Computed values

[r2SCAN meta-GGA] FeZn2 [I4/mmm], (110) surface, 5.5 Å film: density of states within about 0.2 eV of the Fermi level = 0.514 states/eV per atom, largest spin moment on one atom = 2.924 μB
[HSE06 hybrid DFT] V2MoRu3 [P4/mmm]: density of states within about 0.2 eV of the Fermi level = 0.759 states/eV per atom
[HSE06 hybrid DFT] NbPt4Pd2, (110)-cut slab, about 11 Å thick (on the ordered crystal's own axes), with Zn for the outermost Pd: density of states within about 0.2 eV of the Fermi level = 0.439 states/eV per atom
[HSE06 hybrid DFT] MgZnIn [P-6m2]: density of states within about 0.2 eV of the Fermi level = 0.313 states/eV per atom, mean Fermi velocity = 13.09 10⁵ m/s
[DFT-LDA] VSiTe [P4/nmm]: density of states within about 0.2 eV of the Fermi level = 0.693 states/eV per atom
[r²SCAN+rVV10] CoCu(11-20) [R-3m], 3.7 Å film: density of states within about 0.2 eV of the Fermi level = 0.505 states/eV per atom, largest spin moment on one atom = 2.074 μB
[vdW-DF-C09] ScHCl [R-3m]: density of states within about 0.2 eV of the Fermi level = 0.206 states/eV per atom
[r²SCAN+D3(BJ)-ATM] Ti2Ru [Cmcm]: density of states within about 0.2 eV of the Fermi level = 0.725 states/eV per atom
[DFT (PBEsol)] dinickel silicide, (100)-cut slab, about 8 Å thick: density of states within about 0.2 eV of the Fermi level = 0.387 states/eV per atom
[HISS] Cr2Mn [P-3m1], (10-11) surface, 9.9 Å film: density of states within about 0.2 eV of the Fermi level = 0.699 states/eV per atom
[HISS] ZrTa2NbN4 [P-6m2]: density of states within about 0.2 eV of the Fermi level = 0.177 states/eV per atom
[DFT (PBEsol)] Co2PtNi8(100) [C2/m], 12.3 Å film: density of states within about 0.2 eV of the Fermi level = 1.367 states/eV per atom, spin polarisation near the Fermi level = -74.13 %, largest spin moment on one atom = 2.039 μB
[r2SCAN meta-GGA] Mg8Rh2Au(001) [C2/m], 18.5 Å film: density of states within about 0.2 eV of the Fermi level = 0.411 states/eV per atom
[r²SCAN+SOC] ZrTe2 [C2/m]: density of states within about 0.2 eV of the Fermi level = 0.296 states/eV per atom
[r2SCAN meta-GGA] Sc2BiSe [R3m]: density of states within about 0.2 eV of the Fermi level = 0.604 states/eV per atom, mean Fermi velocity = 3.190 10⁵ m/s
[DFT (PBEsol)] Zr2RuPd(110) [P4/mmm], 6.8 Å film: density of states within about 0.2 eV of the Fermi level = 0.722 states/eV per atom
[EV93] WMoC2(100) [Imm2], 7.2 Å film (remark: doubtful): density of states within about 0.2 eV of the Fermi level = 0.393 states/eV per atom
[r²SCAN+SOC] LaYP2 [R-3m]: density of states within about 0.2 eV of the Fermi level = 0.057 states/eV per atom
[optB88-vdW] IrIn2O6(001) [Pnnm], 17.4 Å film: density of states within about 0.2 eV of the Fermi level = 0.551 states/eV per atom
[rev-vdW-DF2] Sr3Al2Sn2(100) [Immm], 11.1 Å film: density of states within about 0.2 eV of the Fermi level = 0.771 states/eV per atom
[DFT-LDA] Ga5Ge(010) [Cmmm], 11.9 Å film (remark: doubtful): density of states within about 0.2 eV of the Fermi level = 0.404 states/eV per atom
[rev-vdW-DF2] Heusler ZrNi2Ga(110), 4.3 Å film: density of states within about 0.2 eV of the Fermi level = 1.001 states/eV per atom
[GAM] ScAuAg, (110)-cut slab, about 7 Å thick, with Pd for the outermost Ag (remark: doubtful): density of states within about 0.2 eV of the Fermi level = 0.673 states/eV per atom
[r²SCAN+D4] In2BiTe [Cmcm]: density of states within about 0.2 eV of the Fermi level = 0.283 states/eV per atom